Calculated properties

monoclinic PS3Zn (C2/m), free-standing 2D crystal, 1 layer thick
functional: rev-vdW-DF2
electron affinity: 4.08 eV

trigonal PtS2 (P-3m1), free-standing 2D crystal, 1 layer thick
functional: LDA
electron affinity: 4.78 eV

BaAg2TiSe4 (I222), (001) surface, 8.4 Å film
functional: LDA
electron affinity: 4.62 eV

beta-Ge3N4 (P6_3/m), (0001) slab, 6.2 Å thick film
functional: HSE06@PBE
electron affinity: 4.77 eV

monoclinic O5TaV (P2_1/m), (010) slab, 9.3 Å thick film
functional: PBEsol+U
electron affinity: 4.84 eV

zincblende BeS, (110) slab, 15.5 Å thick film
functional: PBEsol
electron affinity: 3.79 eV

Rh2S3, slab model of the (0001) surface, thickness t ≈ 8 Å
functional: rSCAN
electron affinity: 5.02 eV

Mo2O8Zr, free-standing 2D crystal
functional: PBEsol
electron affinity: 5.62 eV

rhombohedral C3Ga4 (R-3m), (11-20) slab, 6.7 Å thick film
functional: PBE
electron affinity: 3.24 eV

InSbSeTe2, free-standing 2D crystal
functional: BLYP
remark: doubtful
electron affinity: 4.96 eV

chalcopyrite MgP2Si (I-42d), (110) slab, 16.2 Å thick film
functional: PBEsol
electron affinity: 4.34 eV

zincblende BiGa (F-43m), (110) slab, 13.4 Å thick film
functional: r²SCAN
electron affinity: 4.09 eV

tetragonal AlO4Ta (I4_1md), (110) slab, 4.6 Å thick film
functional: PBE
electron affinity: 4.10 eV

AlBN2, slab model of the (11-20) surface, approximately 7 Å thick, {110} in cubic notation, with scandium replacing the outermost aluminum
functional: LDA
electron affinity: 1.55 eV

monoclinic CdPb3Te4 (C2/m), (100) slab, 7.3 Å thick film
functional: r²SCAN
electron affinity: 3.75 eV

zincblende CdO, (110) slab, 3.6 Å thick film
functional: HSE06
electron affinity: 4.32 eV